1. Au1 Sb1 Te2 [Cmmm]: r2SCAN meta-GGA DOS near E$_{F}$ (about ±0.4 eV) 0.452 states/eV per atom
2. Cu1 Pt6 W1 [P4/mmm]: vdW-DF3-opt2 DOS near E$_{F}$ (about ±0.4 eV) 0.726 states/eV per atom
3. As3 Ca2 La4 N2 [I4/mmm], O$_{\mathrm{i}}^{0}$, periodic cell with 33 atoms: HSE12 DOS near E$_{F}$ (about ±0.4 eV) 0.117 states/eV per atom
4. C2 Hf1 N1 Ti2 [P3m1], V$_{\mathrm{C}}^{0}$ (next to 6 Ti), periodic cell with 54 atoms: DFT (PBEsol) DOS near E$_{F}$ (about ±0.4 eV) 0.243 states/eV per atom
5. As1 Sb1 U1 [P4/nmm], V$_{\mathrm{Sb}}^{0}$, periodic cell with 24 atoms: r2SCAN meta-GGA DOS near E$_{F}$ (about ±0.4 eV) 0.727 states/eV per atom, largest local magnetic moment (spin contribution) 2.144 μB
6. Cu1 Ni1 Ru2 [P4/mmm], Fe$_{\mathrm{Cu}}$, 1-in-9 replacement: WC DOS near E$_{F}$ (about ±0.4 eV) 1.281 states/eV per atom, spin polarisation near the Fermi level -0.42 %, largest local magnetic moment (spin contribution) 2.388 μB
7. Au6 La5 Sr1 [C2/m], Ga$_{\mathrm{Au}}$ (next to 6 Au, 6 La and 2 Sr), 1-in-18 replacement: r2SCAN+rVV10 DOS near E$_{F}$ (about ±0.4 eV) 0.721 states/eV per atom
8. Zr7As4 [P-1], neutral As interstitial, 44-atom cell: r2SCAN+SOC (remark: doubtful: the average over energy may be far from the value at the Fermi level itself, and can even change the other way) DOS near E$_{F}$ (about ±0.4 eV) 0.569 states/eV per atom
9. Ag4 Zn3 [I4/mmm], Ag$_{\mathrm{Zn}}^{0}$ (next to 4 Ag and 8 Zn), periodic cell with 35 atoms: DFT (PBEsol) (remark: doubtful) DOS near E$_{F}$ (about ±0.4 eV) 0.273 states/eV per atom
10. Ga1 Mn2 Zn1 [P4/mmm], Ga$_{\mathrm{Mn}}^{0}$, periodic cell with 32 atoms: DFT (PBEsol) DOS near E$_{F}$ (about ±0.4 eV) 0.548 states/eV per atom, spin polarisation near the Fermi level -27.34 %, largest local magnetic moment (spin contribution) 2.616 μB
11. Al2 Cu1 Ti1 [P1], V$_{\mathrm{Al}}^{0}$ (next to 9 Al and 3 Cu), periodic cell with 36 atoms: r2SCAN meta-GGA DOS near E$_{F}$ (about ±0.4 eV) 0.662 states/eV per atom
12. Al1 Fe1 Ru2 [R-3m], Mn$_{\mathrm{Ru}}$, 1-in-16 replacement: MS-B86bl DOS near E$_{F}$ (about ±0.4 eV) 0.619 states/eV per atom, spin polarisation near the Fermi level -6.01 %, M$_{tot}$ per cell 1.459 μB, largest local magnetic moment (spin contribution) 2.958 μB
13. La2Ni2GeSi [P4mm], neutral Ge-on-Si antisite, 24-atom cell: HSE12 DOS near E$_{F}$ (about ±0.4 eV) 0.457 states/eV per atom
14. Ag4 Al3 [R3], Al$_{\mathrm{Ag}}^{0}$ (site 1 of 2), periodic cell with 28 atoms: HSE06 hybrid DFT DOS near E$_{F}$ (about ±0.4 eV) 0.276 states/eV per atom
15. S2 Se6 Ta1 W3 [P-6m2], S$_{\mathrm{i}}^{0}$, periodic cell with 48 atoms: r2SCAN meta-GGA DOS near E$_{F}$ (about ±0.4 eV) 0.176 states/eV per atom
16. Nb1 Sc2 Si2 [P4/mbm]: DFT-LDA DOS near E$_{F}$ (about ±0.4 eV) 0.841 states/eV per atom
17. In1 La1 Pd1 Pt1 [P-6m2], Au$_{\mathrm{Pt}}$, 1-in-8 replacement: MS1 DOS near E$_{F}$ (about ±0.4 eV) 0.494 states/eV per atom
18. Al3 Co2 Pd1 Zr3 [P31m], Al$_{\mathrm{Co}}^{0}$, periodic cell with 27 atoms: v2-sregTM DOS near E$_{F}$ (about ±0.4 eV) 0.502 states/eV per atom
19. FePtCu3 [Cm]: r2SCAN meta-GGA DOS near E$_{F}$ (about ±0.4 eV) 0.465 states/eV per atom, spin polarisation near the Fermi level -35.49 %, largest local magnetic moment (spin contribution) 2.995 μB
20. Ag3 Al2 La1 [P6/mmm], Zn$_{\mathrm{Al}}$, 1-in-12 replacement: r2SCAN meta-GGA DOS near E$_{F}$ (about ±0.4 eV) 0.534 states/eV per atom
21. Mo1 Ni1 P1 [P-62m]: DFT (PBEsol) DOS near E$_{F}$ (about ±0.4 eV) 0.658 states/eV per atom
22. C1 Fe3 [P6$_{3}$22], B$_{\mathrm{i}}^{0}$, periodic cell with 24 atoms: HSE06 hybrid DFT DOS near E$_{F}$ (about ±0.4 eV) 0.294 states/eV per atom, spin polarisation near the Fermi level -61.75 %, M$_{tot}$ per cell 44.72 μB, largest local magnetic moment (spin contribution) 2.822 μB
23. Nb3 W4 [R-3m], W$_{\mathrm{Nb}}^{0}$ (next to 4 Nb and 4 W), periodic cell with 28 atoms: mTASK DOS near E$_{F}$ (about ±0.4 eV) 0.491 states/eV per atom
24. Ca1 La1 N4 [C2], H$_{\mathrm{i}}^{0}$, periodic cell with 24 atoms: r2SCAN meta-GGA DOS near E$_{F}$ (about ±0.4 eV) 0.429 states/eV per atom
25. Hf2 Nb1 Si8 Ti1 [Pm], Sc$_{\mathrm{Hf}}$ (site 1 of 2), 1-in-4 replacement: HSEsol DOS near E$_{F}$ (about ±0.4 eV) 0.231 states/eV per atom
26. S5 Se3 Sn2 V2 [Pm]: r2SCAN meta-GGA DOS near E$_{F}$ (about ±0.4 eV) 0.434 states/eV per atom, spin polarisation near the Fermi level 67.26 %, largest local magnetic moment (spin contribution) 1.303 μB
27. Nb$_{2}$Ni$_{3}$Si Laves phase: r2SCAN+rVV10 DOS near E$_{F}$ (about ±0.4 eV) 1.216 states/eV per atom
28. fluorite-type PtAl2 [Fm-3m], Co substituting for Pt, 1 in 8: vdW-DF3-opt1 DOS near E$_{F}$ (about ±0.4 eV) 0.428 states/eV per atom
29. Sn9 Sr1 Y2 [P4/mmm], Al$_{\mathrm{Sn}}$ (site 1 of 4), 1-in-18 replacement: DFT (PBEsol) DOS near E$_{F}$ (about ±0.4 eV) 0.458 states/eV per atom
30. Ni8AgCu3Sn4 [P4/mmm]: r2SCAN+SOC DOS near E$_{F}$ (about ±0.4 eV) 0.540 states/eV per atom
31. C1 Rh1 Ti2 [R-3m], S$_{\mathrm{C}}$, 1-in-7 replacement: DFT (PBEsol) DOS near E$_{F}$ (about ±0.4 eV) 0.649 states/eV per atom
32. Mg2 Sr1 Y1 [P4/mmm]: r2SCAN meta-GGA DOS near E$_{F}$ (about ±0.4 eV) 0.872 states/eV per atom